Q: What does GAM give for BaPbSnO4 in Cmc21?
A: The atomic volume is 17 Å^3/atom.